monoclinic VP$_{2}$ (space group C2/m, monoclinic), structure optimized with r2SCAN, axes chosen so that a > c > b by r2SCAN meta-GGA => average carrier speed at the Fermi level 3.15 ×10⁵ m/s